| crystal | measured | theory | E_form [eV/atom] |
|---|---|---|---|
| AuCu3-type LaSn3 | formation enthalpy = -60.6 kcal/mol (AuCu3 type) | PBEsol | -0.61 |